Formula	Case	Theory	Remark	Energy cost of removal at the easiest site found, with any ligands abstracted from the surface [eV]
germanium (100)-(2×1) with a single hydrogen on each dimer atom, after adsorbing 3.1 HCl per square nanometre	removal of one surface atom as GeCl2(g), 1.28 nm² surface cell	rev-vdW-DF2//r2SCAN+rVV10	not checked against measurements; a rebuilt layer, which a real surface needn't reach; an upper bound	0.76